Calculated properties

1. diffusion of the pair of substitutional S and a vacancy on Al sites along the Σ5 (210)[001] symmetric tilt grain boundary in L12 Al3Sc: RPBE (remark: not checked against measurements) E_segr vs the same defect in bulk Al3Sc (<0 = bound) -2.06 eV